First-principles data

Ca$_{4}$Ag$_{3}$Ge (R$\bar{3}$m, No. 166) by r2SCAN -> atomic volume 24.6 A^3/atom
PtPd3Ni4 (I4/mmm) by PBEsol -> theoretical density 12.27 g/cm^3, mean nearest-neighbour (NN) spacing 2.592 angstrom, unit-cell parameter a 3.772 angstrom, c-axis length 14.24 angstrom, average distance from the Pt site to its 12 nearest neighbors 2.617 angstrom
Ti$_{2}$MnPd$_{2}$CoAl$_{2}$ (P$\bar{4}$m2, No. 115) by LDA (remark: doubtful) -> largest atomic spin magnetic moment 0.000 μ_B
KNi$_{2}$Sb$_{2}$P$_{2}$ (Immm, No. 71), +1.5% shear strain between [010] and [001] by r2SCAN -> DOS within ~0.2 eV of E$_{F}$ 0.407 states/eV per atom, strain energy 0.349 meV atom⁻¹, shearing stress 0.299 GPa